First-principles data

When monoclinic In3Ga3As4PSb (Pm) is calculated with PET-OMat-S (machine-learned potential), the formation energy is -0.23 eV per atom.
We ran PW91 on W2MoSi3Ge3 (C2) and found that its formation energy is -0.07 eV per atom.
We ran GGA-PBE on orthorhombic In4PSb3 (Pmm2) and found that its formation energy is -0.12 eV per atom.
We ran PET-MAD-S 1.6 (machine-learned potential) on a 2D sheet of monoclinic TiSnSe2Te2 (Pm) (1L) (remark: doubtful: it includes the strain energy of another functional's geometry) and found that its formation energy is -0.63 eV per atom.
We ran GGA-PBE on tetragonal LiNiP (P4/nmm) and found that its formation energy is -0.62 eV per atom.
We ran GGA-PBE on trigonal MgZnO2 (P3m1) and found that its formation energy is -2.03 eV per atom.
When tetragonal NbP (I41md) is calculated with TPSS (remark: doubtful: it includes the strain energy of another functional's geometry), the formation energy is -1.03 eV per atom.
When orthorhombic Al3PAsSb (Imm2) is calculated with PBE+D3(BJ) (remark: doubtful: it includes the strain energy of another functional's geometry), the formation energy is -0.33 eV per atom.
We ran r2SCAN+D3(BJ) on a sheet of BaSnF4 (P4/nmm) (1 layer) and found that its formation energy is -3.36 eV per atom.
When rhombohedral InCu3O2 (R-3m) is calculated with DFT-LDA (remark: doubtful: it includes the strain energy of another functional's geometry), the formation energy is -0.49 eV per atom.
When orthorhombic Fe3Ni2 (Immm) is calculated with GGA-PBE, the formation energy is -0.01 eV per atom.
When Sr2FeH6 (Fm-3m) is calculated with SevenNet-l3i5 (machine-learned potential), the formation energy is -0.50 eV per atom.
When a 2D sheet of SnGe3S4Se4 is calculated with PET-MAD-S 1.6 (machine-learned potential), the formation energy is -0.23 eV per atom.
We ran GGA-PBE on monoclinic K4AgAuSb2 (C2/m) and found that its formation energy is -0.47 eV per atom.
When trigonal InGaNAs (P3m1) is calculated with PET-MAD-S 1.6 (machine-learned potential), the formation energy is -0.22 eV per atom.
When trigonal WMoSeTe2S (P3m1) is calculated with r2SCAN+rVV10, the formation energy is -0.47 eV per atom.
When cubic InW3 (Fm-3m) is calculated with GGA-PBEsol (remark: doubtful: it includes the strain energy of another functional's geometry), the formation energy is 0.59 eV per atom.
When rhombohedral In4GaP2As3 (R3m) is calculated with GGA-PBEsol, the formation energy is -0.19 eV per atom.
We ran r2SCAN+rVV10 on KRbAu2 (Fm-3m) (remark: doubtful: it includes the strain energy of another functional's geometry) and found that its formation energy is -0.24 eV per atom.
We ran PET-MAD-S 1.6 (machine-learned potential) on tetragonal YTi2AlN4 (P-42m) and found that its formation energy is -1.51 eV per atom.
We ran WC on orthorhombic TiCoPtAl (Pmmm) (remark: doubtful: it includes the strain energy of another functional's geometry) and found that its formation energy is -0.68 eV per atom.
When rhombohedral Sb2MnFeO6 (R3) is calculated with GGA-PBEsol (remark: not the ground state), the formation energy is -1.36 eV per atom.
When tetragonal LiCaMg2 (P4/mmm) is calculated with GGA-PBEsol (remark: doubtful: it includes the strain energy of another functional's geometry), the formation energy is -0.06 eV per atom.
We ran AM05 on orthorhombic In2GaSb3 (Imm2) (remark: doubtful: it includes the strain energy of another functional's geometry) and found that its formation energy is -0.12 eV per atom.